First-principles data

* K2HfH4F2 (Amm2): r2SCAN meta-GGA (remark: doubtful: two programs disagree under PBEsol) nearest-neighbor distance averaged over F atoms 2.105 Å
* Ge2SnF8 (C2/m): r2SCAN+rVV10 nearest-neighbor distance averaged over F atoms 1.956 Å